{"formula": "rutile GeO2 (P42/mnm) with Hf on 6.25% of the Ge sites (2.2×10²¹ cm⁻³)", "case": "periodic array of neutral dopants, at the undoped r2SCAN lattice, no spin-orbit coupling", "xc": "r²SCAN", "remark": "not checked against measurements", "mean energy of the Hf d level in the conduction band (above the valence band edge) [eV]": 5.14, "bottom of the Hf d level in the conduction band (above the valence band edge) [eV]": 4.62, "top of the Hf d level in the conduction band (above the valence band edge) [eV]": 5.89, "filling of the Hf d level in the conduction band [%]": 0.0, "share on Hf of the Hf d level in the conduction band [%]": 46}